DFT results

At the r2SCAN level, La4Y3ScS8 (space group R-3m) (remark: metallic, and in good metals electrons carry most of the heat) shows a B/G of 1.97, a longitudinal wave speed cL of 5.46 km s⁻¹, a S-wave velocity VS of 3.00 km s⁻¹, a Debye-averaged speed of sound of 3.35 km s⁻¹, a Debye temperature of 352 K and a theoretical minimum κL of 0.79 W/m-K.

At the r²SCAN+rVV10 level, NaGdCl₄ (space group P1̄, No. 2) shows a magnetic moment of 0.00 μB/atom.